Simulation summary

gaseous SiH3(SMe), name: (methanethiolato)silane by B2GP-PLYP-D3(BJ)//ωB97X-D3(BJ) (remark: not checked against measurements; the ion is at best metastable) -> adiabatic electron affinity for forming the anion as weakly bound fragments -0.08 eV, VDE (fragmented anion, loosely held together) 3.19 eV
surface-fluorinated wurtzite ZnO(10-10), θ(F) = 11.9 nm⁻², reaction Zn* + 2 F* + 2 H2O(g) → Zn vacancy + Zn(OH)2(g) + 2 HF(g) at a top Zn atom (originally bonded to 4 F and 1 O), 1.34 nm² cell by RPBE//r²SCAN+rVV10 (remark: r2SCAN+rVV10 missed its lab check on which materials etch; the surface is metastable, as it has a lower form) -> ΔE_overall per atom removed 2.03 eV
amorphous Si3N4 surface with 4.3 NH2 nm⁻² and 4.3 NH nm⁻², trichloro(propyl)silane adsorbed, 1.16 nm² cell, gas at 10 Pa by transition-state theory on r²SCAN+rVV10 (remark: not checked against measurements; one patch of a glass that a learned potential made; the slab has a lower form) -> log10 of the fractional coverage of physisorbed or chemisorbed intact molecules in equilibrium with the gas at 250 °C, not counting reactions -7.7
monoclinic HfO2, complex formed by nitrogen at an interstitial site and hydrogen at an interstitial site (N_i–H_i), charge 0, C1 symmetry, local vibrational mode: the 4th highest of 4, mainly a stretch of O-N by r²SCAN -> fraction of the mode's kinetic energy localized on the defect's N atom 0.50, normalized kinetic energy distribution (KED) weight in the mode for a neighboring O atom 1.48 Å away from the defect's N 0.47
the reaction SiHCl2* → SiHCl* + Cl* on Ni-terminated δ-Ni2Si(100) (axes b < a < c) by rev-vdW-DF2 (remark: this method missed its lab check) -> reaction barrier measured from the adsorbed reactant 0.22 eV
Ni7Y3B2 (P6_3/mmc), r2SCAN structure by HSE -> vF (Fermi-surface average) 3.59 ×10⁵ m/s
In-Ga-Zn oxide (amorphous, 5:1:3 metal atomic ratio), Zn atom (neighbours O at 1.93, 1.96, 1.99 and 2.00 Å; nearest metal Zn at 2.94 Å; 2.61 Å from the defect) at interstitial H (charge +1; as a hydroxyl; nearest metals Zn at 2.6 Å, In at 2.8 Å, Zn at 2.8 Å, In at 2.9 Å and Ga at 3.0 Å) by HSE06 on r²SCAN geometries (remark: such values missed their lab check; a learned potential made the glass; includes a lasting rearrangement of the glass) -> ⁶⁷Zn C_Q 17.4 MHz, EFG tensor asymmetry 0.83
In-Ga-Zn oxide (amorphous, 4:2:3 metal atomic ratio), O atom (bonded to 3 In and 1 Zn at 2.08 to 2.25 Å), defect-free, quenched sample 5 by r²SCAN (remark: such values missed their lab check; a learned potential made the glass) -> ¹⁷O quadrupolar coupling constant C_Q 2.06 MHz, EFG tensor asymmetry 0.66
Ru (P63/mmc), randomly placed Si atoms on Ru sites, 3.1 per 100 lattice sites by GGA-PBEsol -> typical nearest-neighbour Si–Si separation 3.74 Å, typical nearest-neighbor distance from Si to Ru 2.60 Å, typical nearest-neighbour Ru–Ru separation 2.61 Å
OH-terminated amorphous Ta2O5 (4.7 OH nm⁻²), MoO2Cl2 adsorbed on a full inhibitor layer of trimethoxy(propyl)silane (bound by Si(nPr)(OMe)3 + H* → SiC5H13O2* + CH4O; 1.6 per nm²), 1.27 nm² cell by optB88-vdW//r²SCAN+rVV10 (remark: not checked against measurements; one patch of a glass that a learned potential made; the slab has a lower form) -> molecular adsorption energy (negative if bound) -0.98 eV
pair of neutral Ne and As atoms in vacuum, lowest electronic state found, relative to the separate atoms by scalar-relativistic ωB97M-V (remark: not checked against measurements) -> V(r = 0.15 Å) 10970.9 eV, V(r = 0.2 Å) 6330.9 eV, V(r = 0.25 Å) 4052.3 eV, V(r = 0.3 Å) 2663.4 eV, V(r = 0.35 Å) 1806.0 eV, V(r = 0.4 Å) 1263.6 eV
bare (110)-oriented molybdenum surface, reacted SF6 (split into S (on Mo) and 6 × F (on Mo)), coverage 0.89 per nm² by r²SCAN on r²SCAN+rVV10 geometries (remark: other products may be lower) -> electron work function (EWF) with adsorbate 4.88 eV
gaseous BiMe2, name: dimethylbismuth by B2GP-PLYP-D3(BJ)//ωB97X-D3(BJ) -> adiabatic ionisation potential (AIP) 7.14 eV
interstitial O2 molecule in a-InZnO with In:Zn = 5:1, charge 0, as a triplet O2 molecule, with O bonded to no metal, and O bonded to In at 2.46 Å by r²SCAN (remark: a learned potential made the glass) -> d(O–O) 1.217 Å, wavenumber of the highest harmonic normal mode of the defect in a frozen host 1482 cm-1, mean Bader atomic charge QB of the specified O atoms -0.07 e
formation of [In(C3H2O4)(H2O)4]⁺(aq) from [In(C3H3O4)(H2O)5]²⁺(aq) with release of H⁺ and H2O into solution, ligand, in any protonation state: malonate by PBE0-D3(BJ)/SMD//B3LYP-D4 with no outer waters and a literature proton hydration energy (remark: the same calculation in ωB97M-V/SMD missed its lab check; the method's mean absolute error on like measurements is 4.1 log units) -> pK_a at 25 °C 0.3
protolytic elimination of H2 from SiH2Cl2 + CH3OH to form SiHCl2OCH3 in the gas phase by CCSD(T)//ωB97X-D3(BJ) (remark: the same calculation in ωB97M-V missed its lab check on activation energies) -> activation enthalpy ΔH‡ at 298 K for the singlet pathway from isolated reactants 116.5 kJ/mol
ZnTe (F-43m), C on Zn's site, with the pure elements as reservoirs by rev-vdW-DF2 with HSE06 band edges (remark: not checked against measurements) -> midgap formation energy 5.26 eV, most stable charge state with the Fermi level at midgap 0.00 e
(111) intrinsic stacking fault in a random fcc Al0.833Ag0.167 alloy, without segregation by r²SCAN (remark: rough) -> expansion normal to the fault plane 0.03 Å
the second intermediate in the aqueous cleavage of the Ge-O bond of Ge(OGeH3)(OH)2-OGeH3 (a cluster model of GeO2) by water, 3 further explicit waters, in pure water, associative path; at this point: adduct by B3LYP-D4/C-PCM -> germanium–oxygen separation along the bond to the leaving group 1.837 Å
single-atom Cu on a free-standing graphene monolayer with a C divacancy by r²SCAN+rVV10 (remark: this method missed its lab check) -> depth of the deepest binding site below the free-atom energy (positive if bound) 5.80 eV, energy of the Cu atom at its global minimum site, bulk Cu as reference -1.66 eV, energy at the global minimum site vs. adatom on the pristine sheet -5.17 eV
oxygen interstitial in an ruthenium(0001)/amorphous Al2O3/ruthenium(0001) stack, 3.5 Å inside the electrode from interface 1, 10.5×10¹³ per cm² by HSE (remark: one site in one model; run without spin; not checked against measurements) -> formation energy with EF at the electrode Fermi level, relative to O2 molecules 1.09 eV
diamond cubic Si (Fd-3m), interstitial Ti, charge +2, spin 1, about C3v symmetry, nucleus: Si with 4 Si at 2.36 to 2.47 Å and 1 Ti at 2.74 Å, 2.74 Å from the atom with the most spin, mean of 3 alike by HSE (remark: the isotropic part lacks core polarization) -> eigenvalue of A(²⁹Si) closest to zero 2.17 MHz, median-magnitude eigenvalue of A(²⁹Si) 6.38 MHz, largest-magnitude principal component of A(²⁹Si) 6.72 MHz
loss of one I atom from adsorbed CH3I to the surface, forming CH3* and I*, on Si-terminated WSi2(112) in the tetragonal phase by rev-vdW-DF2 (remark: this method missed its lab check) -> reaction barrier measured from the adsorbed reactant 0.38 eV, ETS − E(gas-phase reactant) -0.15 eV
Br atom elimination from ZrCl2Br2 upon gas-phase electron capture to leave the ZrCl2Br⁻ anion by r²SCAN-D4//ωB97X-D3(BJ) (remark: not checked against measurements; a ground state's spin is unsure) -> 0 K thermochemical threshold energy 2.95 eV